Au2HgSiS3Se (Cm, #8) by r2SCAN meta-GGA (remark: without LO-TO splitting) → highest zone-center phonon 505 cm⁻¹
Na2AlNiO4 (P2/m, #10), at 4 GPa by r2SCAN meta-GGA (remark: not the ground state) → longest distance from Ni to its first shell of neighbours 2.006 Å, change in volume -2.591 %
BaSrScHfO6 (F-43m) by r2SCAN meta-GGA → density 6.331 g/cm³, mean distance to the nearest neighbour 2.241 Å, lattice constant a 8.297 Å, mean distance from the Hf site to its 6 nearest neighbours 2.065 Å
TaV3Co4Si4 (Pm, #6) by DFT (PBEsol) → density of states within about 0.4 eV of the Fermi level 0.694 states/eV per atom